Computed values

* thermal ALD of Mo on Mo(110) using MoCl4 and Zn(C2H5)2, doses: 10 Pa for 2 s then 100 Pa for 10 s, with 5 s purges: a mean-field microkinetic model on r2SCAN+rVV10//rev-vdW-DF2 (worse than guessing on published processes) (remark: this model missed its lab check; no growth of Mo, with solid C favoured; that may be false, as this functional puts deposition too far uphill) net Mo growth per cycle (100 °C) 0.00 atoms/nm², net Mo growth per cycle (300 °C) 0.00 atoms/nm², net Mo growth per cycle (400 °C) 0.00 atoms/nm²